{"formula": "V2W2O11", "sg": "Pnma, No. 62", "xc": "DFT-r2SCAN", "mean atomic volume [Å^3/atom]": 14}
{"formula": "CaTi8O6 (001) surface", "sg": "P2/m, No. 10", "xc": "DFT-r2SCAN", "E_surf [J/m2]": 1.0}
{"formula": "Pd3Hg7", "sg": "Im-3m, No. 229", "xc": "DFT-r2SCAN", "shear modulus G [GPa]": 8, "Young's modulus (Y) [GPa]": 22}
{"formula": "Zr2NbSi2 (221) surface", "sg": "P4/mbm, No. 127", "xc": "DFT-r2SCAN", "E_surf [J/m2]": 2.3}
{"formula": "Pd2ZnAl2", "sg": "P4/mbm, No. 127", "xc": "DFT-r2SCAN", "calculated density [g cm⁻³]": 7.31, "cohesive energy (E_coh) [eV/atom]": 4.03, "density of states at the Fermi energy [per eV per atom]": 0.168}
{"formula": "KGa3O5", "sg": "P212121, No. 19", "xc": "DFT-r2SCAN", "hole self-trapping energy [eV]": 0.92, "position of the hole polaron level relative to the valence band edge [eV]": 2.21}
{"formula": "PbTcO3", "sg": "Imma, No. 74", "xc": "DFT-r2SCAN", "calculated density [g cm⁻³]": 9.29, "energy relative to the most stable decomposition products [meV atom⁻¹]": 12, "cohesive energy (E_coh) [eV/atom]": 5.02}
{"formula": "NbCu4In5", "sg": "P4/mmm, No. 123", "xc": "DFT-r2SCAN", "magnetization M [μB per atom]": 0.0}
{"formula": "NaTaO3", "sg": "R-3", "case": "O vacancy", "xc": "the study of a defect in DD-RSH-CAM (with r2SCAN's lattice and size correction)", "donor ionization energy of the anion vacancy relative to the conduction band edge from DD-RSH-CAM [eV]": 2.94, "defect acceptor ionization energy EA − EV from DD-RSH-CAM [eV]": 6.74, "min(ET − EV, EC − ET) for the deepest defect level in DD-RSH-CAM [eV]": 2.94}
{"formula": "Y5GaTe4", "sg": "R-3m, No. 166", "xc": "r2SCAN+rVV10", "magnetization M [μB per atom]": 0.0}
{"formula": "NaLi5Mg2V8B18F2", "sg": "P3m1, No. 156", "xc": "DFT-r2SCAN", "formation enthalpy [eV/atom]": -0.9}
{"formula": "MnFe6Co (01-15) surface", "sg": "R-3m, No. 166", "xc": "DFT-r2SCAN", "E_surf [J/m2]": 2.5}
{"formula": "MnAl (manganese aluminum)", "sg": "Pmma, No. 51", "xc": "DFT-r2SCAN", "spin polarization P of the electric current (P < 0 for minority spin) [%]": 0.00, "smallest principal value of the plasma frequency tensor [eV]": 2.71, "intraband plasma frequency maximised over crystal directions [eV]": 3.05, "bulk resistivity times mean free path, ρ0λ [10⁻¹⁶ Ω m²]": 20.7, "resistivity × electron MFP, best axis [10⁻¹⁶ Ω m²]": 19.2, "ρλ along the worst axis [10⁻¹⁶ Ω m²]": 22.8}
{"formula": "AgAuSe2", "sg": "C2/m", "xc": "r2SCAN+rVV10", "mean atomic volume [Å^3/atom]": 22}
{"formula": "NdPaO4", "sg": "I41/amd", "xc": "DFT-r2SCAN", "mean atomic volume [Å^3/atom]": 14}
{"formula": "Ni6CuGe", "sg": "Fm-3m, No. 225", "xc": "DFT-r2SCAN", "highest magnetic moment on any atom [μB]": 0.46, "magnetic polarization J [T]": 0.34, "modulus of the electron spin polarization P(EF) [%]": 47, "energy by which FM order is favored over the best competing order [meV per magnetic atom]": 33}
{"formula": "Cs2GeSe3", "sg": "C2/m, No. 12", "xc": "DFT-HSE06", "theoretical bandgap [eV]": 2.7}
{"formula": "Lu3Y2Ge3", "sg": "P63/mcm, No. 193", "case": "N_i", "xc": "DFT-r2SCAN", "interstitial nitrogen binding energy [eV]": 3.81, "relaxation volume of one N interstitial [Å3]": -2.5, "M_tot(host cell + one N atom) − M_tot(host cell) [μB]": 0.00}
{"formula": "Ni2As (111) surface", "sg": "P4/nmm, No. 129", "case": "treated as non-magnetic", "xc": "DFT-r2SCAN", "work function Φ [eV]": 4.8}
{"formula": "Sr3Cd2As2S2", "sg": "R-3m, No. 166", "case": "Va_S×, in the sulfur-rich limit", "xc": "r2SCAN+rVV10", "formation enthalpy [eV]": 5.3}
{"formula": "CuAl2PN4", "sg": "Pmn21, No. 31", "xc": "DD-r2SCANH with spin-orbit coupling", "theoretical bandgap [eV]": 4.5}
{"formula": "Lu2NiGe6 (001) surface", "sg": "C2/m, No. 12", "case": "treated as non-magnetic", "xc": "r2SCAN+rVV10", "E_surf [J/m2]": 1.5}
{"formula": "Ag8In8SbTe7S7At", "sg": "P1", "xc": "HSEsol", "theoretical minimum direct energy gap [eV]": 0.80, "calculated density [g cm⁻³]": 5.81, "energy relative to the most stable decomposition products [meV atom⁻¹]": 55}
{"formula": "Sm2O3", "sg": "P-3m1", "case": "(01-12) surface", "xc": "DFT-r2SCAN", "E_surf [J/m2]": 1.1}
{"formula": "Pt2Ga3", "sg": "P-3m1, No. 164", "case": "Va_Pt×", "xc": "DFT-r2SCAN", "net moment change per monovacancy (ΔM_vac) [μB]": 0.00}
{"formula": "Na3Mo4O12", "sg": "R-3, No. 148", "xc": "r2SCAN+U", "area-averaged γ of the equilibrium crystal shape (ECS) [J/m2]": 0.38, "percentage area of the main crystallographic form in the equilibrium habit [%]": 76, "flatness of the Wulff polyhedron": 1, "elongation of the Wulff shape": 2.58, "particle sphericity from the Wulff construction": 0.82, "ΔEf (5 nm particle) [eV/atom]": -2.002}
{"formula": "CrO(PO4)", "sg": "Pnma, No. 62", "case": "ion: H, by: interstitial, directions: 3", "xc": "a learned potential (on structures that it relaxed and DFT didn't)", "MLIP hydrogen interstitial migration energy for three-dimensional diffusion [eV]": 0.96}
{"formula": "RbScO2 (110) surface", "sg": "Pna21, No. 33", "xc": "DFT-r2SCAN", "E_surf [J/m2]": 0.7}
{"formula": "Mg5Pd4Sb4", "sg": "P-43m", "case": "(110) surface", "xc": "DFT-r2SCAN", "Ead (intact H2, r2SCAN) [eV]": -0.13}
{"formula": "HgS (mercury sulfide)", "sg": "Pnma, No. 62", "xc": "rev-vdW-DF2", "theoretical bandgap [eV]": 1.4, "experimental value": "HgS (α (trigonal)): band gap 2.0 eV"}
{"formula": "Sn2TeI2", "sg": "R-3m, No. 166", "case": "H_i", "xc": "r2SCAN+rVV10, against HSE06's band edges", "EC − ED [eV]": 0.98, "acceptor ionization energy [eV]": 0.26, "depth of the defect's deepest level from the nearer band edge [eV]": 0.26, "E_f(H_i⁺, EF = E_VBM) [eV]": 1.58}
{"formula": "Sc8InSe6S6", "sg": "C2/m, No. 12", "xc": "DFT-r2SCAN", "formation enthalpy [eV/atom]": -1.9}